NiTeS (space group P3m1), 2D sheet, number of layers: 4 | MGGAC | density of states within about 0.2 eV of the Fermi level 0.408 states/eV per atom
LaHfAs2 (space group R-3m), (11-20) surface, 10.0 Å film | optB86b-vdW | density of states within about 0.2 eV of the Fermi level 0.386 states/eV per atom
Sc-Pd-Ni-Zn compound Sc4PdNi2Zn (space group R-3m), (10-10) face, 5.2 Å slab | HSE06 | density of states within about 0.2 eV of the Fermi level 0.638 states/eV per atom
Sr-Au-Zn compound SrAu2Zn2 (space group P4/nmm), (100) face, 6.8 Å slab | GAM (remark: doubtful: the k-mesh, or the interpolation on it, may be too coarse) | density of states within about 0.2 eV of the Fermi level 0.436 states/eV per atom
TaSn3SSe7 (space group Pm), 2D sheet, number of layers: 2 | rVV10 | density of states within about 0.2 eV of the Fermi level 0.171 states/eV per atom
yttrium nickel selenide Y2Ni2Se (space group R-3m), (10-11) face, 13.4 Å slab | LDA | density of states within about 0.2 eV of the Fermi level 0.819 states/eV per atom | largest spin moment on one atom 0.006 μB
Ca-Y-Zn compound CaYZn4 (space group Immm), (100) face, 8.8 Å slab | EV93 | density of states within about 0.2 eV of the Fermi level 0.862 states/eV per atom
niobium molybdenum germanide NbMoGe4 (space group C2/m) | HSE03 | density of states within about 0.2 eV of the Fermi level 0.265 states/eV per atom
Li2NiIn (space group F-43m) | PBEsol | density of states within about 0.2 eV of the Fermi level 0.462 states/eV per atom | mean Fermi velocity 6.813 10⁵ m/s
Sr-Ag-Al compound Sr2AgAl (space group P21/m), (010) face, 4.7 Å slab | LDA | density of states within about 0.2 eV of the Fermi level 0.935 states/eV per atom
Zr-Pt-Zn-In compound ZrPtZnIn (space group F-43m) | HSE06 | density of states within about 0.2 eV of the Fermi level 0.330 states/eV per atom | mean Fermi velocity 6.829 10⁵ m/s
Sr-Sc-Sn compound SrScSn (space group P4/nmm) | MS1 | density of states within about 0.2 eV of the Fermi level 1.361 states/eV per atom